When *CH₂CHCH₂ + *O → *CH₂CCH₂ + *OH on Mo(111) is calculated with harmonic transition-state theory on rev-vdW-DF2 (remark: this method missed its lab check on barriers), the log10 k_fwd (s⁻¹ per site, unit coverages) at 200 °C is 1.3, the log10 k_fwd (s⁻¹ per site, unit coverages) at 300 °C is 3.3, the log10 k_fwd (s⁻¹ per site, unit coverages) at 400 °C is 4.7 and the log10(k_rev/s⁻¹) at 300 °C, per site at unit coverages is 7.5.